## Nb3Si2 (space group P4/mbm, #127)
r2SCAN results
cell volume per atom: 16 A^3/atom